Calculated properties

[PET-OMat-S (machine-learned potential)] Zr2AgC (P6_3/mmc), -0.5% biaxial strain in the (0001) plane: ΔE vs. the undeformed cell = 0.577 meV atom⁻¹, average in-plane normal stress (+ tensile, − compressive) = -1.067 GPa
[PBEsol] zirconium titanate (P2/c), +2.4% biaxial strain in the (001) plane: ΔE vs. the undeformed cell = 11.58 meV atom⁻¹, average in-plane normal stress (+ tensile, − compressive) = 6.262 GPa
[PBEsol] beta-NaFeO2-type magnesium silicon nitride, +3% biaxial strain in the (010) plane, other dimensions held (remark: doubtful): ΔE vs. the undeformed cell = 22.14 meV atom⁻¹
[rSCAN] ScMg2Se3F (P-6m2), +1.5% biaxial strain in the (0001) plane: ΔE vs. the undeformed cell = 4.642 meV atom⁻¹, average in-plane normal stress (+ tensile, − compressive) = 2.712 GPa
[PBEsol] Cs2SnGeBr3Cl3 (Pmmm), +1.5% biaxial strain in the (001) plane (remark: doubtful): ΔE vs. the undeformed cell = 2.433 meV atom⁻¹
[PET-OMAD-S (machine-learned potential)] W2MoO9 (Cmmm), +2.25% shear strain between [010] and [100]: ΔE vs. the undeformed cell = 3.268 meV atom⁻¹, shearing stress (τ) = 3.081 GPa
[PET-OMat-S (machine-learned potential)] Fe2PtNi9 (P4/mmm), +2% uniaxial strain along [100], other dimensions held: ΔE vs. the undeformed cell = 3.642 meV atom⁻¹, σ (uniaxial, tension positive) = 5.074 GPa
[PBE] zinc germanium nitride (R3m), +1.6% biaxial strain in the (0001) plane: ΔE vs. the undeformed cell = 6.098 meV atom⁻¹, average in-plane normal stress (+ tensile, − compressive) = 4.886 GPa
[SevenNet-l3i5 (machine-learned potential)] HgZnS2 (P3m1), -1.5% uniaxial strain along [11-20]: ΔE vs. the undeformed cell = 0.808 meV atom⁻¹, σ (uniaxial, tension positive) = -0.737 GPa
[PBEsol] WMoSi4 (P2), +1% biaxial strain in the (100) plane: ΔE vs. the undeformed cell = 4.203 meV atom⁻¹, average in-plane normal stress (+ tensile, − compressive) = 5.039 GPa
[rigid-ion Morse (force field)] MgZn5O6 (Cm), +3.6% uniaxial strain along [001], other dimensions held: ΔE vs. the undeformed cell = 8.996 meV atom⁻¹, σ (uniaxial, tension positive) = 6.732 GPa
[PBE] potassium niobium oxide (Amm2), -2.25% biaxial strain in the (100) plane (remark: doubtful: it includes the strain energy of another functional's geometry): ΔE vs. the undeformed cell = 37.36 meV atom⁻¹
[PBE+D3(BJ)] WMoSe4 (Pmmn), +1% uniaxial strain along [010]: ΔE vs. the undeformed cell = 0.375 meV atom⁻¹, σ (uniaxial, tension positive) = 0.592 GPa
[MACE-MPA-0 (machine-learned potential)] VW (Cmmm), +2% biaxial strain in the (001) plane, other dimensions held: ΔE vs. the undeformed cell = 23.48 meV atom⁻¹, average in-plane normal stress (+ tensile, − compressive) = 11.94 GPa
[SevenNet-0+D3(BJ) (machine-learned potential)] Ga3AlAs4 (P3m1), +2.4% uniaxial strain along [0001]: ΔE vs. the undeformed cell = 4.103 meV atom⁻¹, σ (uniaxial, tension positive) = 2.420 GPa
[PBEsol] magnesium metastannate (R32), -1.2% uniaxial strain along [11-20]: ΔE vs. the undeformed cell = 1.135 meV atom⁻¹, σ (uniaxial, tension positive) = -2.462 GPa
[rVV10] boron nitride (P6_3/mmc), +2% biaxial strain in the (0001) plane: ΔE vs. the undeformed cell = 22.78 meV atom⁻¹, average in-plane normal stress (+ tensile, − compressive) = 18.96 GPa
[PET-OMAD-S+D3(BJ) (machine-learned potential)] MgZnSi2N4 (P21), +0.8% uniaxial strain along [100]: ΔE vs. the undeformed cell = 0.576 meV atom⁻¹, σ (uniaxial, tension positive) = 2.252 GPa
[rigid-ion Morse (force field)] Ba2ZrSnO6 (P4/mmm), +3% biaxial strain in the (100) plane, other dimensions held: ΔE vs. the undeformed cell = 29.58 meV atom⁻¹, average in-plane normal stress (+ tensile, − compressive) = 10.02 GPa
[PBE] Pb4SeS3 (Pm-3m), -1.2% biaxial strain in the (001) plane: ΔE vs. the undeformed cell = 3.637 meV atom⁻¹, average in-plane normal stress (+ tensile, − compressive) = -1.768 GPa
[MACE-MPA-0+D3(BJ) (machine-learned potential)] HgCd7S6Te2 (P3m1), +2% biaxial strain in the (0001) plane: ΔE vs. the undeformed cell = 5.006 meV atom⁻¹, average in-plane normal stress (+ tensile, − compressive) = 1.440 GPa
[PBEsol] bismuth tantalate (I4_1/amd), -1% uniaxial strain along [001]: ΔE vs. the undeformed cell = 0.984 meV atom⁻¹, σ (uniaxial, tension positive) = -1.912 GPa
[GFN1-xTB (tight binding)] InAlP2 (P-4m2), +0.5% uniaxial strain along [001]: ΔE vs. the undeformed cell = 0.097 meV atom⁻¹, σ (uniaxial, tension positive) = 0.253 GPa
[PET-OMAD-S (machine-learned potential)] Cs2YAgCl6 (Fm-3m), +2% biaxial strain in the (001) plane: ΔE vs. the undeformed cell = 2.892 meV atom⁻¹, average in-plane normal stress (+ tensile, − compressive) = 0.727 GPa